W_Mo⁰ in TaNb₂W₄Mo in Pmmm (32-atom supercell, referenced to the pure elements) was studied in r²SCAN+SOC, where its defect formation energy equals 0.13 eV. A neutral Si-on-Cu antisite in Cu2MnSiS4 in Pmn21 (32-atom cell, from the pure elements) was studied in r²SCAN+rVV10, where its defect formation energy equals 2.86 eV. V_Se⁰ (site 5 of 7) in Hf₃ZrSe₇Te in P3m1 (36-atom supercell, referenced to the pure elements) was studied in rev-vdW-DF2, where its defect formation energy equals 3.60 eV. Within DFT-PBEsol, Liᵢ⁰ in CsMnCrF₆ in P312 (27-atom supercell, referenced to the pure elements) is found to have a defect formation energy of -0.97 eV. Within DFT-HSE06, Vac_Al⁰ (site 2 of 2) in VCu₅Al₂ in Pmmm (32-atom supercell, referenced to the pure elements) (remark: doubtful: it includes the strain energy of another functional's geometry) is found to have a defect formation energy of 2.43 eV. Within PET-OMat-S (machine-learned potential), a neutral Ni-on-Co antisite (next to 6 Co and 6 Ni) in Co7Ni2 in P-31m (27-atom cell, Ni-rich) is found to have a defect formation energy of -0.01 eV. V_Se⁰ (next to 2 Cu and 2 Rh) in Cu₂RhSe₄ in P2/m (28-atom supercell, referenced to the pure elements) was studied in DFT-HSE06 (remark: doubtful: it includes the strain energy of another functional's geometry), where its defect formation energy equals 1.53 eV. V_S⁰ (next to 2 Fe, 1 Rh and 1 S) in FeRhS₄ in P2₁/c (24-atom supercell, referenced to the pure elements) was studied in PET-OMAD-S (machine-learned potential), where its defect formation energy equals 2.30 eV. V_Mo⁰ (site 6 of 7) in W₂Mo₁₃ in P1̄ (molybdenum-rich, 30 atoms/cell) was studied in DFT-HSE06 (remark: doubtful: it includes the strain energy of another functional's geometry), where its defect formation energy equals 3.85 eV. V_O⁰ (5-fold site) in Sr₂CrNbO₆ in C2/m (30-atom supercell, referenced to the pure elements) was studied in DFT-HSE06 (remark: not the ground state; doubtful: it includes the strain energy of another functional's geometry), where its defect formation energy equals 5.66 eV. V_Pt⁰ in Y₄PtSe₂S in P2/m (32-atom supercell, referenced to the pure elements) was studied in DFT-PBEsol, where its defect formation energy equals 2.25 eV. Within r²SCAN+rVV10, Hᵢ⁰ in PbPo in Fm3̄m (polonium-rich, 32 atoms/cell) is found to have a defect formation energy of 1.84 eV. Within DFT-HSE06, V_Sr⁰ in Sr₂Zn₄AlGe₃ in P4̄m2 (30-atom supercell, referenced to the pure elements) (remark: doubtful: it includes the strain energy of another functional's geometry) is found to have a defect formation energy of 3.00 eV. V_Se⁰ (site 1 of 7) in Cd₈SSe₇ in P3m1 (48-atom supercell, referenced to the pure elements) was studied in DFT-r2SCAN, where its defect formation energy equals 3.12 eV. Zrᵢ⁰ in Zr₂Sn₂S₇Se in Pm (24-atom supercell, referenced to the pure elements) was studied in TPSS (remark: doubtful: it includes the strain energy of another functional's geometry), where its defect formation energy equals -3.25 eV. A neutral Al vacancy in SrMgIn2Al in I-4m2 (25-atom cell, from the pure elements) was studied in PET-OMat-S (machine-learned potential), where its defect formation energy equals 0.96 eV. Within DFT-r2SCAN, V_Zn⁰ (site 2 of 3) in MgHgZn₃Te₅ in Cm (30-atom supercell, referenced to the pure elements) (remark: doubtful) is found to have a defect formation energy of 2.70 eV. Te_Tl⁰ in TlAsTe₂ in R3m (28-atom supercell, referenced to the pure elements) was studied in DFT-r2SCAN, where its defect formation energy equals 1.05 eV. Within r²SCAN+D3(BJ), a neutral N vacancy (site 1 of 7) in Sc4In2AlN7 in Imm2 (28-atom cell, from the pure elements) is found to have a defect formation energy of 3.56 eV. Within SevenNet-l3i5 (machine-learned potential), V_Sr⁰ in SrScSb in P4/nmm (24-atom supercell, referenced to the pure elements) is found to have a defect formation energy of 1.32 eV. Within DFT-HSE06, V_Ta⁰ (next to 8 Ir and 4 Ta) in Ta₃Ir₅ in Cmmm (iridium-rich, 32 atoms/cell) (remark: doubtful: it includes the strain energy of another functional's geometry) is found to have a defect formation energy of 0.99 eV. Within DFT-PBEsol, Nb_Ti⁰ in TiNbMo₂ in F4̄3m (32-atom supercell, referenced to the pure elements) is found to have a defect formation energy of -0.09 eV. Within DFT-HSE06, V_Zr⁰ in Zr₆AuSn in Pm3̄ (32-atom supercell, referenced to the pure elements) (remark: doubtful: it includes the strain energy of another functional's geometry) is found to have a defect formation energy of 2.60 eV. Within SG4, a neutral Mo-on-Se antisite (site 4 of 4) in WTiMo2Se8 in Imm2 (24-atom cell, from the pure elements) (remark: doubtful: it includes the strain energy of another functional's geometry) is found to have a defect formation energy of 3.90 eV. Si_Ge⁰ (next to 7 Ge, 2 Si, 2 Ti and 3 W) in WTiSiGe₃ in C2 (36-atom supercell, referenced to the pure elements) was studied in DFT-PBEsol, where its defect formation energy equals -0.39 eV. Within DFT (LDA), V_Te⁰ (site 2 of 2) in WMoS₂SeTe in P3m1 (36-atom supercell, referenced to the pure elements) (remark: doubtful: it includes the strain energy of another functional's geometry) is found to have a defect formation energy of 1.84 eV. A neutral Hf vacancy (site 2 of 2) in Hf3TiN4 in P4/mmm (32-atom cell, from the pure elements) was studied in r²SCAN+SOC, where its defect formation energy equals 1.82 eV. Within DFT-r2SCAN, Al_Ga⁰ (site 4 of 5) in Ga₅AlP₂As₄ in Pmm2 (24-atom supercell, referenced to the pure elements) is found to have a defect formation energy of -0.39 eV. P_Sb⁰ (site 1 of 4) in In₂Al₃PSb₄ in Imm2 (50-atom supercell, referenced to the pure elements) was studied in MACE-MPA-0 (machine-learned potential), where its defect formation energy equals -0.33 eV. V_Si⁰ (5-fold site) in MgNiSi₃ in I4mm (25-atom supercell, referenced to the pure elements) was studied in revTPSS (remark: doubtful: it includes the strain energy of another functional's geometry), where its defect formation energy equals 1.55 eV. Within SevenNet-l3i5 (machine-learned potential), V_W⁰ (site 3 of 3) in W₃MoSe₇Te in Pm (24-atom supercell, referenced to the pure elements) (remark: doubtful: it includes the strain energy of another functional's geometry) is found to have a defect formation energy of 3.16 eV. A neutral Si vacancy (site 13 of 13) in GeSi13 in Cm (28-atom cell, Ge-rich) was studied in rev-vdW-DF2 (remark: doubtful: it includes the strain energy of another functional's geometry), where its defect formation energy equals 3.26 eV.